Calculated properties

Q: What does r²SCAN+rVV10 give for a surface Zr atom (bonded to 6 O, and to N of the adsorbate; 1.2 Å below the adsorbate-free surface's top heavy atom) beside reacted trisilylamine (split into SiH3 (on O) and H6NSi2 (on Zr)) on ZrO₂(-111) (monoclinic, clean surface) (adsorbate coverage of 0.75 per nm²) (remark: other products may be lower)?
A: The shortest bond length Zr-O is 2.07 Å, the longest bond length Zr-O is 2.33 Å and the bond length Zr-N (to the adsorbate) is 2.18 Å.